- LaAuZn2 [Cmcm], (001) surface, 10.1 Å film: r2SCAN+D3(BJ)-ATM workfunction 3.93 eV
- hexagonal SrPdSb [P-6m2], (11-20) facet, t_film = 11.3 Å: TASK workfunction 3.50 eV
- LaAlGe2, (001) surface slab, ~7 Å thick, indexed on the ordered crystal's axes, outermost Al replaced by Cu: DFT (r2SCAN) (remark: doubtful) workfunction 4.02 eV
- Nb6CN2, (10-10) surface slab, ~9 Å thick, indexed on the ordered crystal's axes, outermost Nb replaced by Ta: optB88-vdW workfunction 4.09 eV